formula & method & interface separation energy [J/m2] & minimum interfacial distance [Å] & interface dipole barrier [eV] \\
\hline
SrP(10-10) covered by CaZn2As2(10-11) & r2SCAN+rVV10 & 1.12 & 2.83 & 0.906 \\